Crystal & Space group & System & Theory & Remark & Result \\
\hline
Si–Si bond cleavage by water in the Si cluster model SiH(SiH$_3$)$_2$-SiH$_3$ in the aqueous phase & - & microsolvated by 4 additional waters, in pure water, direct adduct-free channel & ωB97M-V/C-PCM//B3LYP-D4 & this method missed its lab check & reactant-complex free energy at 25 °C, referenced to the free reactants 31.4 kJ mol⁻¹; G$_{rel}$(TS) referenced to separated reactants, Si-O bond making, Si-Si bond breaking plus H transfer, 25 °C 160.3 kJ mol⁻¹; Gibbs free energy of the product complex relative to the separated reactants at 25 °C -27.5 kJ mol⁻¹ \\
InGaZnO$_4$ (amorphous, quench rate = 3 K/ps) & - & nearest metal to an H on metal at an O vacancy holding one H (charge -1; with two electrons trapped on metals) & LAK ΔSCF on r2SCAN geometries & not checked against measurements; a learned potential made the glass; some sites may ionize in a larger cell; some sites include a lasting rearrangement of the glass; most sites are probably less stable than at charge +1 & Zn 2p XPS BE shift variability between sites where the probed atom is Zn (1 SD, n = 14) 0.19 eV \\
MoS$_2$ (molybdenum disulfide) & - & recoiling Mo atom, 2H polytype (6 S neighbours), 150-atom box at 0 K on the r2SCAN+rVV10 lattice, knock-on velocity parallel to [-1 0.5 0.5 0.29], 24° from head-on at a bonded neighbour, clearing the S atom 2.2 Å ahead by 1.0 Å, single 20.6 eV knock-on run & r2SCAN & not checked against measurements & trajectory maximum of E$_{pot}$ − E$_{pot}$(perfect crystal) 16.13 eV \\
TaF$_5$* scission to TaF$_4$* + F* on Si-terminated TaSi$_2$ (10$\bar{1}$2) precovered by 15.7 F nm⁻² & - & surface cell area 1.53 nm² & harmonic transition-state theory on r2SCAN+rVV10//rev-vdW-DF2 & the same calculation in rev-vdW-DF2 missed its lab check on clean surfaces' barriers; the layer has a lower arrangement that the search missed; the surface itself rearranges; counts from the reactant's rearranged layer; the search may have missed a lower arrangement of the layer; may include a further rebuilding of the surface; any barrier to entering the layer is left out; may be too fast, as any rise to the separated fragments isn't counted & log10(reaction probability per collision from the gas) at 300 °C, site blocking by the layer ignored -1.7 \\
homogeneous gas reaction in which MoH$_3$Cl and SiH$_4$ swap ligands to yield MoH$_4$ and SiH$_3$Cl & - & - & ωB97X-D3(BJ) & - & ΔS$_r$(T = 298 K, P = 1 bar) -2.6 J/(mol K); ΔZPE_rxn -0.9 kJ mol⁻¹ \\
α-gallium nitride & - & Ge$_{\mathrm{Ga}}$-Mn$_{\mathrm{Ga}}$ complex, charge 0, spin 5/2, about C1 symmetry, nucleus: Ga with 4 N at 1.91 to 1.96 Å, 3.17 Å from the atom with the most spin & r2SCAN on HSE06 geometries & - & C$_Q$(⁶⁹Ga) -11.0 MHz; spin-up minus spin-down electron count in the atom's Voronoi cell 0.011 electrons \\
acetylacetone (enol) adsorbed on Ge(110), with one H on each top Ge atom & - & molecular adsorbate, areal density 0.74 nm⁻² & r2SCAN+rVV10 & - & energy cost of deforming the surface to its adsorbed geometry 0.01 eV; deformation energy of the adsorbate 0.00 eV; E$_{int}$ between the deformed adsorbate and surface -0.41 eV; E$_{ads}$,nl (nonlocal dispersion part of the adsorption energy) -0.27 eV \\
Ce-doped monoclinic HfO$_2$ (P21/c) with 6.25% of cation sites substituted & - & lattice-matched to the polar phase's (001) plane under +1% biaxial strain, own minimum-energy orientation, cation disorder from a single Hf$_{30}$Ce$_2$O$_{64}$ SQS & HSE06 on r2SCAN+rVV10 geometries & not checked against measurements & energy relative to the polar orthorhombic Pca2_1 film -47.2 meV per formula unit \\
amorphous multicomponent oxide with In, Ga and Zn cations in a mole ratio of 1:3:6 & - & H atom (neighbours Ga at 1.59 Å (which has 3 O), Ga at 2.09 Å (3 O); nearest O at 2.56 and 2.56 Å) at an O vacancy holding one H (charge 0; as H on metal; the missing O was bonded to 2 Ga and 2 Zn; nearest metals Ga at 1.8 Å, Ga at 2.1 Å, Zn at 2.5 Å, Zn at 2.9 Å and Zn at 2.9 Å) & r2SCAN & not checked against measurements; a learned potential made the glass; this form is never the stable one in HSE06 & isotropic hyperfine coupling a$_{iso}$(¹H) 26.6 MHz; weakest principal hyperfine coupling to the hydrogen-1 nucleus 21.5 MHz; second-strongest principal hyperfine coupling to the hydrogen-1 nucleus 22.3 MHz; ¹H hyperfine coupling tensor principal component (largest in magnitude) 36.0 MHz \\
bare Ag(111) & - & ordered monolayer of the carboxylic acid C11H5F17O2 (R-COOH → RCOO* + ½ H2, R = 1H,1H,2H,2H-perfluorodecyl), 2.78 molecules per nm², 1 per cell & rev-vdW-DF2 & not checked against measurements & average reaction energy per adsorbate (uncoated surface and gas as reference, negative = favourable) -0.87 eV; area-normalized reaction energy with respect to the uncoated substrate and the vapor (negative values favorable) -2.4 eV/nm²; bare-surface work function Φ$_0$ 4.77 eV \\
Mo & Im-3m & randomly placed As atoms on Mo sites, 3.0 per 100 lattice sites, atoms at rest, averaged over directions & r2SCAN + Kubo-Greenwood on PBEsol geometries & - & electrical resistivity in the T → 0 limit 24.5 μΩ·cm; specific residual resistivity of the defects ρ$_0$/c 8.2 μΩ cm per % of sites \\
wurtzite aluminum nitride & - & Be$_{\mathrm{Al}}$-C$_{\mathrm{N}}$ complex, charge -1, spin 1/2, about C3v symmetry, nucleus: N with 1 Be at 1.77 Å and 3 Al at 1.88 to 1.89 Å, 3.09 Å from the atom with the most spin, mean of 3 alike & HSE06 & - & p-orbital spin population in the atom's PAW sphere 0.021 electrons \\
Ni3Si & Pm-3m & Ga on Si's site & RPBE on r2SCAN geometries & not checked against measurements & heat of solution of gallium (references: bulk Ga and bulk Si) 0.58 eV \\
amorphous In-Ga-Zn oxide (In:Ga:Zn = 2:3:1) & - & O atom (bonded to 1 In and 3 Ga; 2.86 Å from the defect) at an O vacancy holding two H (charge 0; as two H on metals; the missing O was bonded to 1 In, 2 Ga and 1 Zn; nearest metals Ga at 2.0 Å, Ga at 2.2 Å, In at 2.3 Å, Zn at 2.8 Å and Ga at 3.4 Å) & HSE06 on r2SCAN geometries & such values missed their lab check; a learned potential made the glass & C_Q (e²qQ/h) of ¹⁷O -2.78 MHz \\
uncoated RuAl(110) substrate & - & ordered monolayer of the thiol C12H23F3S (R-SH → RS* + ½ H2, R = 12,12,12-trifluorododecyl), molecules packed at 3.19 per nm², 2 to a cell & r2SCAN+rVV10 on rev-vdW-DF2 geometries & this kind of calculation missed its lab check; r2SCAN+rVV10's magnetism here may be an artefact; such changes were mostly too negative & work-function modification Δϕ due to the coating -0.10 eV \\
InP & F-43m & Ge on In's site at the perfect screw dislocation, Burgers vector 1/2⟨110⟩, line along ⟨110⟩, core structure: glide set, reconstructed with a double period, one defect per 16.7 Å of line & r2SCAN & this method missed its lab check in Si & defect–dislocation interaction energy, attraction counted as positive, Fermi energy 0.25 eV above the valence band edge 0.31 eV; defect–dislocation interaction energy, attraction counted as positive, Fermi energy 0.93 eV above the valence band edge 0.43 eV \\
α-cristobalite SiO$_2$(101) with a single-silanol density of 4.9 nm⁻² & - & reaction O-Ge(OMe)3* + H2O → O-Ge(OH)(OMe)2* + MeOH (co-reactant's ligand exchange; following O-H* + Ge(OMe)4 → O-Ge(OMe)3* + MeOH; the grafted Ge is bonded to one O of the surface), 1.63 nm² supercell & transition-state theory on rev-vdW-DF2//r2SCAN+rVV10 & r2SCAN+rVV10 missed its lab check on barriers; a higher saddle may lie on the way; the products lie above the transition state & decadic logarithm of the unimolecular rate constant (s⁻¹) for reaction of the adsorbed complex at 300 °C 5.9; decadic logarithm of the unimolecular rate constant (s⁻¹) for reaction of the adsorbed complex at 400 °C 7.0 \\
Ti substituted at the Nb position in non-crystalline Ni$_{60}$Nb$_{40}$ & - & mean of the per-site values & RPBE on r2SCAN geometries & not checked against measurements; a learned potential made the glass; only 2 sites gave a value; sites were chosen for an easy hop of the host's atom & vacancy binding energy, E$_b$, with a neighbouring Nb vacancy (positive if attractive) 0.01 eV; barrier to jump into a neighbouring Nb vacancy 0.58 eV \\
Ti segregant at the coincidence interface between Mo(110) and β-Si$_3$N$_4$(0001) & - & most stable site, solute coverage 1 atom per 1.05 nm², 15:2 coincidence cell, 19.5° rotation, Si$_3$N$_4$ strained 3.6% and 1.5% & r2SCAN & an idealized interface, with no sites tried inside the Si3N4 & μ$_{Hirshfeld}$(Ti solute) 0.00 μ_B \\
Sn on the Ni site at the (011) twin boundary in MnP-type NiSi & - & solute on the Ni site 3.1 Å away from the interface plane, boundary area of 0.66 nm² per solute atom & r2SCAN & not checked against measurements & segregation energy from substitutional solution in the NiSi bulk (negative when the solute is bound) -0.19 eV \\
hexagonal NbN (niobium nitride) & P$\bar{6}$m2 & vacancy-assisted Ga migration, N-site substitutional–vacancy pair, vacancy also on the N site & PBEsol on r2SCAN geometries & not checked against measurements & solute–vacancy binding energy (positive = attractive) 0.49 eV \\
bare Rh(111) & - & C atom (bonded to H and 2 C, and to Rh of the surface; one of 4 alike) of intact adsorbed HfCp(NMe2)3, coverage 1.01 per nm² & r2SCAN+rVV10 & partly dissociated, with a bond stretched by over 18% & r(C-H) 1.09 angstrom; smallest bonded C–C distance 1.45 angstrom; C-C bond length (max) 1.49 angstrom; adsorbate–surface C–Rh bond length 2.19 angstrom; height h above the top non-H atom of the adsorbate-free slab 2.0 angstrom \\
amorphous multicomponent oxide with In, Ga and Zn cations in a mole ratio of 2:1:3 & - & Zn atom (bonded to 4 O; 3.61 Å from the defect) at interstitial H (charge -1; as H on metal; nearest metals Zn at 1.7 Å, Zn at 1.9 Å, Zn at 2.5 Å, Zn at 2.8 Å and Zn at 3.1 Å) & LAK on r2SCAN geometries & such values missed their lab check; a learned potential made the glass; usually not the lowest form at this charge; includes a lasting rearrangement of the glass; the sign means little, as η is near 1 & ⁶⁷Zn quadrupole coupling constant (C_Q) 23.3 MHz \\
freestanding (111)-oriented cubic fluorite CeO$_2$ (Fm-3m) film 5 cation layers thick & - & surface oxygen replaced by fluorine (2 F per O), 3 O exchanged per side per 51 Å² & r2SCAN+rVV10 & the same calculation in HSE06 missed its lab check; the k-mesh can miss a band edge & E$_{vac}$ − E$_{VBM}$(bulk) averaged over both surfaces 7.71 eV \\